Calculated properties

- single adsorbed titanium atom on (110)-oriented copper strained 1.5% in biaxial tension: r²SCAN+rVV10 (remark: this method missed its lab check on metal adatoms; one such structure, met by chance) adsorption energy referenced to the free atom, for the incorporated or reconstructed state -4.312 eV